Calculated properties

Ru/o-Hf₀.₅Zr₀.₅O₂/Ru stack in short circuit ((111)-oriented Pca2_1 film, (0001)-oriented metal), 6 cation planes thick, ordered alloy, hcp Ru strained to fit the film, abrupt single-domain model, polarization counted from cubic fluorite, with Al in place of all the outermost cations and 1/2 O removed for each outermost cation at its top interface, polarized away from the top interface
functional: TASK on r2SCAN+rVV10 geometries
remark: not checked against measurements
top-interface n-type SBH change from its stoichiometric value: 0.14 eV

Mo/o-Hf₀.₅Zr₀.₅O₂/Mo stack in short circuit ((001)-oriented Pca2_1 film, (110)-oriented metal), 8 cation planes thick, ordered alloy, bcc Mo strained to fit the film, single domain, polarization counted from cubic fluorite, with Si in place of all the outermost cations at its top interface, polarized toward the top interface
functional: LDA on r2SCAN+rVV10 geometries
remark: not checked against measurements; an interface reacted
top-interface n-type SBH change from its stoichiometric value: -0.51 eV

short-circuited TiN(111)/Hf₀.₅Zr₀.₅O₂(001)/TiN(111) capacitor with a polar Pca2_1 film and Ti-terminated electrodes, 8 cation planes thick, ordered alloy, rock-salt TiN strained to fit the film, abrupt single-domain model, polarization counted from cubic fluorite, with 1/6 O removed for each outermost cation at its top interface, polarized away from the top interface
functional: RPBE on r2SCAN+rVV10 geometries
remark: not checked against measurements; the film became distorted at an interface; the reference film became distorted at an interface
top-interface n-type SBH change from its stoichiometric value: -0.04 eV

a shorted capacitor of tetragonal (P4mm) BaTiO3 (001) between RuO2-ended SrRuO3(001) electrodes, 17 cation planes thick, ending in BaO, cubic perovskite SrRuO3 strained to fit the film, abrupt single-domain model, with Sr in place of all the outermost cations at its top interface, polarized toward the top interface
functional: TASK on r2SCAN+rVV10 geometries
remark: not checked against measurements; sensitive to spin; sensitive to spin in the reference capacitor
top-interface n-type SBH change from its stoichiometric value: 0.02 eV

Pt(111)/w-Al₀.₆₇Sc₀.₃₃N(0001)/Pt(111) capacitor in short circuit, 8 cation planes thick, ordered alloy with zigzag chains of the rarer cation, fcc Pt strained to fit the film, abrupt single-domain model, with 1/3 H added for each outermost cation at its top interface, polarized away from the top interface
functional: RPBE on r2SCAN+rVV10 geometries
remark: not checked against measurements
top-interface n-type SBH change from its stoichiometric value: 0.14 eV

a shorted capacitor of polar (Pca21) Hf0.5Zr0.5O2 (001) between W(110) electrodes, 8 cation planes thick, ordered alloy, bcc W strained to fit the film, abrupt single-domain model, polarization counted from cubic fluorite, with W in place of all the outermost cations and 1 O added for each outermost cation at its top interface, polarized toward the top interface
functional: PBEsol on r2SCAN+rVV10 geometries
remark: not checked against measurements
top-interface n-type SBH change from its stoichiometric value: -0.46 eV

(0001)-oriented wurtzite Al₀.₆₇Sc₀.₃₃N between short-circuited titanium-terminated TiN(111) electrodes, 8 cation planes thick, ordered alloy with zigzag chains of the rarer cation, rock-salt TiN strained to fit the film, abrupt single-domain model, with 1/3 N removed for each outermost cation at its top interface, polarized toward the top interface
functional: RPBE on r2SCAN+rVV10 geometries
remark: not checked against measurements; the electrode is strained by up to 5.6%
top-interface n-type SBH change from its stoichiometric value: -1.11 eV